* Ni2Al3 (P-3m1), O migration by the interstitial mechanism, in the fastest direction, within the (001) plane: r2SCAN + harmonic transition-state theory (remark: not checked against measurements; a lower path may have been missed; reaching this path from the most stable site may cost more) log10 of the diffusivity in m²/s (100 °C) -19.4, log10 of the diffusivity in m²/s (400 °C) -14.1, log10 of the diffusivity in m²/s (800 °C) -11.7, activation energy of diffusion (Arrhenius slope at 400 °C) 0.88 eV, log10 of the diffusion prefactor D0 in m²/s (400 °C) -7.5
* As1 Ta1 (I41md), freestanding 1.21 nm thick membrane with (100) surface orientation, made, 7 atomic layers, 300 K, current along [001]: PBEsol + non-self-consistent spin-orbit coupling on rescaled r2SCAN geometries (remark: not checked against measurements; functionals differ widely on its moments) ballistic conductance per width (Fermi level shifted by -0.2 eV) 1.92 G₀/nm, ballistic conductance per width (Fermi level shifted by -0.1 eV) 1.98 G₀/nm, ballistic conductance per width (Fermi level shifted by +0.1 eV) 1.33 G₀/nm, ballistic conductance per width (Fermi level shifted by +0.2 eV) 1.62 G₀/nm
* monoclinic ZrO2, V_O–N_O complex, in its lowest form at each charge: DD-r2SCAN (remark: not checked against measurements) lowest principal value of the elastic dipole (positive if it expands the crystal) (charge -1, Fermi level at the valence band top) -0.7 eV, middle principal value of the elastic dipole (positive if it expands the crystal) (charge -1, Fermi level at the valence band top) 0.4 eV, highest principal value of the elastic dipole (positive if it expands the crystal) (charge -1, Fermi level at the valence band top) 6.1 eV
* amorphous Al2O3 with 7.2 OH per 100 Å² of surface, inhibitor layer of bis(dimethylamino)dimethylsilane (bound by SiMe2(NMe2)2 + H* → SiC4H12N* + C2H7N), 1.11 nm² cell: rev-vdW-DF2//r2SCAN+rVV10 (remark: r2SCAN+rVV10 missed its lab check on layers' densities and losses; one patch of a glass that a learned potential made; the full layer is bonded otherwise than a lone molecule; the slab has a lower form) saturation coverage (until sites run out or further molecules gain over 0.6 eV less than the first) 1.8 molecules per nm²
* C substituting for Se in free-standing monolayer 1T-HfSe2: r2SCAN+rVV10+SOC (remark: a shallow level, mostly set by the cell's size; depends on the cell's size; one charge is never the lowest in HSE06 (negative U); such values missed their lab check) transition level above valence band (-1/-2) 0.48 eV, transition level below conduction band (-1/-2) 0.31 eV, transition level relative to the vacuum level (-1/-2) -5.24 eV
* gas-phase dissociation SnH2(NCMe)⁻ (in loosely held pieces) → SnH(NCMe) + H⁻, NCMe: acetonitrile: ωB97M-V//ωB97X-D3(BJ) (remark: not checked against measurements) dissociation energy at 0 K 2.98 eV
* HCOOH* → CHOH* + O* on EtCp-precovered Ru(0001) (1.9 EtCp/nm²), 1.59 nm² cell: harmonic transition-state theory on rev-vdW-DF2 (remark: this method missed its lab check on clean surfaces' barriers; any barrier to entering the layer is left out) log10 of the reaction probability per collision from the gas (300 °C, if the layer doesn't block it) -4.3
* 4H-SiC, V_Si–F_C complex, on the hexagonal site of Si and the quasi-cubic site of C, net spin 1 μB at charge -2 and 0 μB at charge -3, in a metastable form at charge -3: DD-r2SCAN (remark: such values missed their lab check) emission width at 0 K (hole capture at charge -3) 0.37 eV